Computed values

Q: What does r²SCAN+rVV10 give for polar orthorhombic (Pca21) HfO2 with 75% Zr on the cation sites, the dopants filling adjacent cation planes in turn, normal to the a axis (zero stress, Zr24Hf8O64 supercell, homogeneous switching with the polar and spacer layers exchanging roles)?
A: The mean travel of the anions relative to the cations is 0.576 Å and the effective charge of an anion over its travel is -1.96 e.

Task: estimate the r²SCAN+rVV10 result for Hf0.5Zr0.5O2 (Pca2₁) doped with Ge at 6.25% of the cation sublattice (Hf15Zr15Ge2O64 SQS (one configuration), (001) film strained biaxially by -2%, collective polarization reversal, anions crossing the cation planes, Pbcm-mediated).
Answer: mean travel of the anions relative to the cations 0.752 Å and effective charge of an anion over its travel -2.00 e

Task: estimate the r²SCAN+rVV10 result for polar Pca2₁ HfO2 containing Ca on 3.12% of cation sites together with compensating O-site vacancies on 1.56% of O sites (Hf31CaO63 SQS (one configuration), (001) film strained biaxially by -3%, collective polarization reversal, o-t-o path).
Answer: mean travel of the anions relative to the cations 0.573 Å and effective charge of an anion over its travel -2.06 e

Task: estimate the r²SCAN+rVV10 result for lutetium-doped wurtzite Al0.83Sc0.17N (4.17% of cation sites) (zero stress, single Al38Sc8Lu2N48 SQS, homogeneous polarization switching via the nonpolar h-BN-like phase).
Answer: mean travel of the anions relative to the cations 1.129 Å and effective charge of an anion over its travel -2.98 e

Q: What does r²SCAN+rVV10 give for wurtzite AlN doped with Hf (18.8% of cation sites), charge-compensated by cation vacancies (6.25% of cation sites) (zero stress, single Al36Hf9N48 SQS, homogeneous polarization switching via the nonpolar h-BN-like phase)?
A: The mean travel of the anions relative to the cations is 1.029 Å and the effective charge of an anion over its travel is -2.98 e.

Task: estimate the r²SCAN+rVV10 result for polar Pca2₁ ZrO2 containing Mg on 3.12% of cation sites together with compensating O-site vacancies on 1.56% of O sites (uniform switching with polar-spacer interchange, (001) film, ε_biax = +1%, one quasirandom Zr31MgO63 cell).
Answer: mean travel of the anions relative to the cations 0.521 Å and effective charge of an anion over its travel -1.93 e

Task: estimate the r²SCAN+rVV10 result for polar orthorhombic (Pca21) HfO2 with Gd on 12.5% of the cation sites and Nb on 12.5% of the cation sites (stress-free, one quasi-random Hf24Gd4Nb4O64 cell, uniform polarization reversal through the tetragonal structure).
Answer: mean travel of the anions relative to the cations 0.571 Å and effective charge of an anion over its travel -1.97 e

Q: What does r²SCAN+rVV10 give for polar orthorhombic (Pca21) HfO2 with Zr on 25% of the cation sites, with the dopants filling adjacent cation planes in turn, normal to the polar phase's c axis (stress-free, Hf24Zr8O64 cell, uniform polarization reversal with the polar and spacer layers swapping roles)?
A: The mean travel of the anions relative to the cations is 0.572 Å and the effective charge of an anion over its travel is -1.95 e.